Computed values

formula, symmetry, case, functional, remark, result
perovskite BaTiO3 with 4 Na for Ba and 4 Ta for Ti in 8 formula units, -, "one quasi-random cell, stress-free, space group Cc, pseudocubic axes a ≤ b ≤ c, single domain at 0 K and fixed strain", r²SCAN+rVV10 with PBEsol's Born charges and ε∞, "this method missed its lab check; a very soft mode makes the permittivity uncertain along one axis; the cell is polar, so this may be a frozen ferroelectric's response; its force constants are noisier than usual", average static permittivity ⟨εs⟩ 166; static dielectric tensor component εaa 102; static dielectric constant along b 198; zero-frequency relative permittivity for E ∥ c 198
clean In0.5Ga0.5As(110) slab, -, "surface Ga atom (bonded to 3 As, and to O of the adsorbate; 0.6 Å below the adsorbate-free surface's top heavy atom) beside intact adsorbed H2O, adsorption density 0.69 nm⁻²", PBEsol ΔSCF on r²SCAN+rVV10 geometries, "its lab check passed, but had no case like this; the alloy is an ordered stand-in; its calibration, in a metal, may not carry over", binding energy Eb of the gallium 2p3/2 level with respect to the vacuum level of the surface without adsorbates (calibrated to one measured line) 1121.78 eV
cleavage of the Hf-N bond by aqueous F⁻ in the Hf(OH)3-NHHf(OH)3 cluster model of an oxidized Hf nitride surface, -, "microsolvated by 3 extra waters, 1 mol/L etchant, metal binds the entering ligand first", PBE0-D3(BJ)/SMD//B3LYP-D4, "this method missed its lab check; the metal has fewer neighbors than in many solids, so may react far more easily than its film; the metal may hold too few waters; ωB97M-V's barriers on metals are below measured ones; forms with a further bridge, which can be much lower, were left out", Gibbs free energy of activation ΔG‡ at 25 °C for the greatest climb from the reactants or any previously reached minimum 57.5 kJ mol⁻¹; log10 of the per-bond transition state theory rate in s⁻¹ at 25 °C in 1 M etchant 2.7
bare Co(0001), -, "Zr atom (bonded to 4 Cl, and to 3 Co of the surface) of intact adsorbed ZrCl4, coverage 1.19 per nm²", r²SCAN ΔSCF on r²SCAN+rVV10 geometries, not checked against measurements; about the mean of a spin-split line; less sure for a transition metal in a compound, "work-function-corrected Zr 3d5/2 binding energy shift vs. Zr with 4 bonded Cl neighbours in ZrCl4 vapour (Φ of the adsorbate-free surface added) -4.12 eV; initial-state Zr 3d5/2 binding energy shift (vs. Zr bound to 4 Cl in gaseous ZrCl4, work function of the adsorbate-free surface added) -0.82 eV; final-state (FS) term of the Zr 3d5/2 CLS (ref. Zr bound to 4 Cl in ZrCl4 gas, adsorbate-free surface WF added) -3.30 eV"
hydroxylated (0001) surface of hexagonal La2O3 with 10.0 OH groups per nm², -, "surface O atom (bonded to H and 2 La; accepting an H bond from O; 0.2 Å above the adsorbate-free surface's top heavy atom) beside the adsorbed product of the step O-Ta(NMe2)4* + H2O → O-Ta(NMe2)3(OH)* + HNMe2 (earlier: Ta(NMe2)5 binds at O-H and loses NMe2 as HNMe2), adsorption density 0.83 nm⁻²", r²SCAN ΔSCF on r²SCAN+rVV10 geometries, "its lab check passed, but had no case like this; one of several forms of this termination; the surface is metastable, as it has a lower form; the substrate's O line converged slowly; the product may have lower forms", "O 1s XPS shift due to initial-state effects, measured from the substrate's own peak 1.00 eV"
CHOH on the (321) surface of molybdenum precovered with 7.2 chlorine atoms per nm², -, surface cell area 1.11 nm², rev-vdW-DF2, -, nearest surface Mo distance from adsorbate C 2.15 angstrom; nearest surface Mo distance from adsorbate O 2.22 angstrom; intramolecular C–H bond length of the adsorbed species 1.10 angstrom; intramolecular C–O bond length of the adsorbed species 1.47 angstrom; intramolecular O–H bond length of the adsorbed species 0.98 angstrom
amorphous In-Ga oxide (In:Ga = 1:5), -, "O atom (bonded to 1 In and 2 Ga; 3.10 Å from the defect) at interstitial H (charge -1; as a hydroxyl; nearest metals Ga at 2.5 Å, In at 2.7 Å, Ga at 2.7 Å, Ga at 2.9 Å and Ga at 2.9 Å)", LAK on r²SCAN geometries, "such values missed their lab check; a learned potential made the glass; metals trap two of the electrons, and in HSE06 such forms are almost never as stable as charge +1", ¹⁷O NMR quadrupolar coupling parameter C_Q 4.61 MHz
AlN, -, "pair made of calcium replacing aluminum and zinc replacing aluminum, charge 0, spin 1, about C1 symmetry, nucleus: Al with 4 N at 1.86 to 1.90 Å, 1.9 Å from the atom with the most spin, the lower in isotropic coupling's size of 2 such", r²SCAN on HSE06 geometries, -, ²⁷Al CQ 5.48 MHz; N↑ − N↓ in the atom's Voronoi cell -0.005 electrons
fluorinated monoclinic HfO2(-111) surface (18.3 F/nm²), -, "O atom (bonded to O, and to Hf of the surface) of intact adsorbed O3, adsorption density 0.76 nm⁻²", r²SCAN on r²SCAN+rVV10 geometries, "the surface is metastable, as it has a lower form; less sure, as electrons probably drifted into a level that the hole pulls down", "Bader charge on core-ionised O, counting the hole's positive charge -0.12 e; increase in the adsorbate's Bader electron population with the core hole (an overestimate of the charge transfer) 0.59"
a-InGaZnO (In:Ga:Zn = 5:1:6), -, "O atom (bonded to 4 In; 2.54 Å from the defect) at an O vacancy holding two H (charge +2; as one H on metal and a hydroxyl; the missing O was bonded to 1 In and 2 Zn; nearest metals Zn at 1.9 Å, Zn at 2.0 Å, In at 2.2 Å, Zn at 2.7 Å and Zn at 3.1 Å)", LAK on r²SCAN geometries, such values missed their lab check; a learned potential made the glass, ¹⁷O NMR quadrupolar coupling parameter C_Q -1.84 MHz
an extra Au atom in amorphous Mo2C, -, "relaxed from the largest voids, mean over sites", RPBE on r²SCAN geometries, the same calculation in r2SCAN missed its lab check; a learned potential made the glass; a lower path may be missing; other atoms move most in some hops; some hops don't start from their lowest state; single hops understate the barrier to diffusion, smallest single-jump activation barrier 1.20 eV; E_sol at the TS of the minimum-barrier hop (vs. bulk Au) 3.52 eV
GaN, -, "pair made of calcium replacing gallium and an interstitial hydrogen atom, charge +1, spin 1/2, about C1 symmetry, nucleus: Ca with 4 N at 2.20 to 2.28 Å, part of the defect, 2.28 Å from the atom with the most spin", DD-PBE0 on HSE06 geometries, the isotropic part lacks core polarization, isotropic ⁴³Ca hyperfine coupling a -13.6 MHz; anisotropic ⁴³Ca hyperfine constant b (A∥ = a + 2b) -5.22 MHz
amorphous In-Ga-O with In:Ga = 2:1, -, "Ga atom (bonded to 4 O at 1.84 to 1.88 Å), no defects, quench #7", LAK on r²SCAN geometries, such values missed their lab check; a learned potential made the glass, ⁷¹Ga quadrupolar coupling constant C_Q 29.3 MHz
cubic Al2Pt, Fm-3m, "CaF2 prototype, tensile axis ∥ [100], constant hydrostatic P = 4 GPa, other σij relaxed, σ = ε = 0 under pressure alone", RPBE, past the first instability in r2SCAN, tensile Cauchy stress σ at a strain of 25% 19.0 GPa; tensile Cauchy stress σ at a strain of 27.5% 21.3 GPa; tensile Cauchy stress σ at a strain of 30% 23.5 GPa; tensile Cauchy stress σ at a strain of 32.5% 26.0 GPa; tensile Cauchy stress σ at a strain of 35% 28.3 GPa; tensile Cauchy stress σ at a strain of 37.5% 30.3 GPa
F⁻-assisted hydrolysis of the Si–N bond in the silicon nitride cluster model SiF3-N(SiH3)2 in aqueous solution, -, "3 extra explicit H2O, [etchant] = 1 M, associative alternative to the lowest pathway found", LC-ωPBE-D3(BJ)/SMD//B3LYP-D4, this method missed its lab check; ωB97M-V's Si-N barriers are far below those from measured etch rates, Gibbs free energy of activation ΔG‡ at 25 °C for the greatest climb from the reactants or any previously reached minimum 39.5 kJ mol⁻¹
C on Si's site with added H near the interface of nitrided SiO2 on the polar faces of 4H-SiC, -, "5.8 Å into the 4H-SiC from interface 1, the Si face, (0001), of 4H-SiC against nitrided SiO2", r2SCAN meta-GGA, one site in one model; shallow levels aren't counted, stable charge state in the p-type limit (EF at the top of the 4H-SiC valence band) 1 e; stable charge q for a Fermi energy at the 4H-SiC conduction-band edge -1 e
amorphous SiO2 with 4.1 OH per nm², -, "band of the rock of CH3 bonded to N (mixed with the rock of CH3 bonded to C; the higher in wavenumber of 2 such; 2 modes per cell) at the reacting site before the step (O)2Hf(NEtMe)2* + H2O → (O)2Hf(NEtMe)(OH)* + HNEtMe (earlier: Hf(NEtMe)4 binds at O-H and loses NEtMe as HNEtMe, then the grafted group loses NEtMe as HNEtMe to another O-H), 1.5 nm² cell", rev-vdW-DF2, "not checked against measurements; one small patch, and a learned potential made the glass", "integrated IR absorption intensity per cell, polarised along the surface normal 29 km/mol"
a-Ta2O5 (4.7 OH/nm²), -, "surface O atom (bonded to H and 2 Ta, and to Zr of the adsorbate; donating an H bond to N; 1.7 Å below the adsorbate-free surface's top heavy atom) beside the adsorbed product of the step O-H* + Zr(NMe2)4 → O-Zr(NMe2)3* + HNMe2, adsorption density 0.79 nm⁻²", PBEsol ΔSCF on r²SCAN+rVV10 geometries, "its lab check passed, but had no case like this; one small patch, and a learned potential made the glass; the surface is metastable, as it has a lower form; the product may have lower forms", binding energy Eb of the oxygen 1s level with respect to the vacuum level of the surface without adsorbates (calibrated to one measured line) 536.58 eV; O 1s CLS relative to the substrate component 1.24 eV
monoclinic ZnGaInO4, P2/m, "pair made of aluminum replacing gallium and the oxygen self-interstitial, ordered cation arrangement, net magnetization 0 μB (q = +2), 1 μB (q = +1)", HISS, -, configuration coordinate displacement ΔQ for the +2/+1 transition 8.99 amu^½ Å; ΔR_max between charge states +2 and +1 0.92 angstrom
clean TiN(100) slab, -, "surface Ti atom (bonded to 5 N, and to I of the adsorbate; level with the adsorbate-free surface's top heavy atom; one of 4 alike) beside intact adsorbed SiI4, adsorption density 0.86 nm⁻²", r²SCAN ΔSCF on r²SCAN+rVV10 geometries, "its lab check passed, but had no case like this; partly dissociated, with a bond stretched by over 18%; its calibration, in a metal, may not carry over; at best metastable, as a reacted form is lower", "Ti 2p3/2 binding energy (referenced to the Fermi level, calibrated to one measured line) 455.06 eV"
MoC, P-6m2, "Bi migration by the vacancy mechanism, on Mo's site, paired with a vacancy of Mo, rich limits set by the pure elements or spontaneous vacancies, ignoring other compounds", optB86b-vdW on r²SCAN geometries, the same calculation in r2SCAN missed its lab check; diffusion in real samples may be far faster, "activation energy of diffusion with equilibrium vacancies, Mo-rich 8.35 eV; activation energy of diffusion with equilibrium vacancies, C-rich 7.90 eV"
AlF3, -, "primary knock-on fluorine atom, α-AlF3 structure, PKA bonded to 2 Al, 176-atom cell, T = 0 K, PKA direction [-0.74 -0.26 1 0.58], 97° off the closest bond direction, path passing 0.1 Å from the F atom 2.9 Å downstream, one run with E_PKA = 24.8 eV", r²SCAN molecular dynamics, -, displacement of the primary knock-on atom from its lattice site at 2.84 fs 0.45 angstrom; displacement of the primary knock-on atom from its lattice site at 4.26 fs 0.67 angstrom; displacement of the primary knock-on atom from its lattice site at 6.41 fs 0.99 angstrom; displacement of the primary knock-on atom from its lattice site at 9.4 fs 1.41 angstrom; displacement of the primary knock-on atom from its lattice site at 13.64 fs 1.84 angstrom; displacement of the primary knock-on atom from its lattice site at 20.66 fs 2.00 angstrom
cubic Al3InAs4, P-43m, "nickel replacing indium, ordered alloy", DD-RSH-CAM, -, "closest nickel–arsenic distance, charge state 0 2.48 angstrom; magnitude of the Ni displacement from its lattice site for defect charge 0 0.04 angstrom; closest nickel–arsenic distance, charge state -1 2.46 angstrom; magnitude of the Ni displacement from its lattice site for defect charge -1 0.11 angstrom"
wurtzite BeO, -, gadolinium replacing beryllium, G₀W₀@r²SCAN + r²SCAN relaxation energies, an unsure finite-size correction; the host's gap may be too narrow; the carriers probably lie mostly on the host's atoms; not converged with the cell's size; not checked against measurements; 4f levels left out, (−2/−3) level relative to the valence band maximum 9.84 eV
N occupying a lattice site of Si with additional H near the interface between a film of Si3N4 and its Si(001) substrate, -, "4.3 Å deep in Si, measured from interface 1", HSE06 hybrid DFT, one site in one model; the passivant doesn't stay bonded at the defect; not checked against measurements, "binding energy of H relative to a free H atom (positive if bound), charge state 0 before and after binding 3.03 eV; hydrogen binding energy referenced to the free atom for a Fermi level in the middle of the silicon band gap (positive when bound) 2.42 eV; E_bind (isolated H atom reference, EF = E_CBM(Si), > 0 if bound) 2.75 eV"
"ZnO(0001) (wurtzite, hydroxylated, 5.6 bridging OH/nm²)", -, "Si atom (bonded to 3 H and Si, and to O of the surface) of intact adsorbed Si2H6, adsorption density 0.92 nm⁻²", r²SCAN ΔSCF on r²SCAN+rVV10 geometries, "not checked against measurements; the slab has an unscreened polarization field; at best metastable, as a reacted form is lower; a bond of the surface opens", chemical shift ΔEb of the silicon 2p3/2 binding energy relative to silicon bonded to 3 hydrogen atoms and to silicon in Si2H6 vapour -2.39 eV; Si 2p3/2 BE shift due to initial-state effects (ref. Si bound to 3 H and Si in Si2H6 vapour) -0.69 eV; core-hole screening contribution to the Si 2p3/2 binding energy shift with respect to Si bound to 3 H and another Si in gaseous Si2H6 -1.70 eV
amorphous In-Ga oxide (In:Ga = 1:1), -, "O atom (bonded to 3 Ga; 3.35 Å from the defect) at an O vacancy (charge +2; the missing O was bonded to 4 In; nearest metals In at 2.1 Å, In at 2.2 Å, In at 2.2 Å, In at 2.2 Å and Ga at 3.4 Å)", r2SCAN meta-GGA, "not checked against measurements; a learned potential made the glass; without the cell's charged background, about 0.2 eV higher per unit of positive charge; with the core hole its sign may differ", initial-state O 1s core-level shift (CLS) from the mean O binding energy in the defect-free film -0.13 eV; defect-induced initial-state shift in the O 1s binding energy of the same atom -0.23 eV
"unsaturated bond on a Ge atom bonded to three other Ge atoms, close to the interface of GeO2 on Ge(001)", -, "1.5 Å into the Ge from interface 2, total charge 0, reaction: Ge• + H2O → Ge-OH + H", r2SCAN meta-GGA, "one path at one site in one model; more than one step, with one saddle converged; not checked against measurements", relative energy of the transition state (zero: separated neutral dangling bond and H2O gas molecule) 1.44 eV
H-occupied O vacancy in amorphous In-Y oxide with In:Y = 5:1, -, -, r2SCAN meta-GGA, a learned potential made the glass; not checked against measurements; in r2SCAN it would probably ionise first at some sites, "standard deviation among sites of the lowest single-hop barrier for hydrogen hopping from a metal to a hydroxyl, charge state +1 0.45 eV; σ(Ea,min) over sites for a single metal-to-metal H hop, q = +1 0.75 eV"
"TiO2 in the rutile structure with Ti partially replaced by La and V (1 and 1, respectively, in 16 formula units)", -, "stress-free P1 structure, lowest-energy arrangement identified", r²SCAN+rVV10, not checked against measurements; the rutile cell is partly reconstructed; the rutile cell can't hold a distortion that may lower it, ECN of V 4.4; largest deviation of V from its ideal lattice site 0.28 angstrom; average length of the bonds to lanthanum 2.310 angstrom; shortest La bond length 2.251 angstrom; ECN of La 6; largest deviation of La from its ideal lattice site 0.36 angstrom
gaseous BMe3(OMe2), -, name: (dimethyl ether)trimethylboron, G0W0@ωB97X-D3(BJ)//ωB97X-D3(BJ), -, "binding energy of occupied level 1, counted from the highest, with levels of like energy grouped 10.2 eV; binding energy of occupied level 2, counted from the highest, with levels of like energy grouped 11.4 eV; binding energy of occupied level 3, counted from the highest, with levels of like energy grouped 12.5 eV; binding energy of occupied level 4, counted from the highest, with levels of like energy grouped 12.6 eV; binding energy of occupied level 5, counted from the highest, with levels of like energy grouped 12.9 eV; binding energy of occupied level 6, counted from the highest, with levels of like energy grouped 13.7 eV"
a-InGaZnO (In:Ga:Zn = 5:1:3), -, "Zn atom (bonded to 4 O; 3.52 Å from the defect) at an O vacancy (charge 0; the missing O was bonded to 3 In and 1 Zn; nearest metals Zn at 1.7 Å, In at 2.0 Å, In at 2.2 Å, In at 2.8 Å and Zn at 3.0 Å)", HSE06 on r²SCAN geometries, such values missed their lab check; a learned potential made the glass; it may ionize in a larger cell, electric quadrupole interaction constant C_Q(⁶⁷Zn) 27.3 MHz